rhombohedral CoNi2Al (R-3m) / r²SCAN+rVV10 (remark: doubtful: it includes the strain energy of another functional's geometry) / formation energy per atom -0.10 eV atom⁻¹
monoclinic SnSSe (Cm), ordered, space group Cm, 42% unlike pairs / PBEsol+D3 (remark: doubtful: it includes the strain energy of another functional's geometry) / formation energy per atom -0.45 eV atom⁻¹
monoclinic YAl2N3 (C2/c) / DFT-LDA (remark: doubtful: it includes the strain energy of another functional's geometry) / formation energy per atom -1.72 eV atom⁻¹
monoclinic ordered HfS1.5Se0.5 (Cm) / PBE+D3(BJ) / formation energy per atom -1.41 eV atom⁻¹
trigonal ordered MoS1.5Se0.5 (P3m1) / DFT (PBE) (remark: doubtful: it includes the strain energy of another functional's geometry) / formation energy per atom -0.81 eV atom⁻¹
rhombohedral ordered AlP0.5As0.25Sb0.25 (R3m) / DFT (PBE) / formation energy per atom -0.42 eV atom⁻¹
tetragonal BaIrAgIn2 (I4mm) / DFT (PBE) (remark: doubtful: it includes the strain energy of another functional's geometry) / formation energy per atom -0.20 eV atom⁻¹
rhombohedral Nb5Al2C3 (R-3m) / DFT (PBE) / formation energy per atom -0.61 eV atom⁻¹